crystal; space group; functional; result
AuAg₅O₄; C2/m; DFT (r2SCAN); calculated energy band gap 0.00 eV
ScZrRuAu; P4mm; hybrid DFT (HSE06); DOS within ~0.2 eV of EF 0.489 states/eV per atom
RbCs₅Cl₂Br₄; C2/m; hybrid DFT (HSE06); atomic volume 46.6 Å³ per atom
Cs3RbS2; P-4m2; PET-OMAD-S (machine-learned potential); compression modulus 16 GPa